DFT-r2SCAN gives the (100) face of CdZn2Te3 (I-4m2, no. 119) (t_film = 6.6 Å) an electron affinity χ of 3.5 eV.
HSE06@PBE predicts that the (11-20) surface of LaAgO2 (R-3m) (3.8 Å film) has an electron affinity χ of 1.7 eV.
PBEsol+D3(BJ) gives a free-standing 2D crystal of Sb2OTe2 (C2/m, no. 12) (2L) an electron affinity χ of 4.0 eV.
DFT-PBE gives the (10-10) surface of wurtzite InSb (P63mc) (16.1 Å film) an electron affinity χ of 4.2 eV. As measured, InSb (phase not stated) has an electron affinity of 4.59 eV (77 K).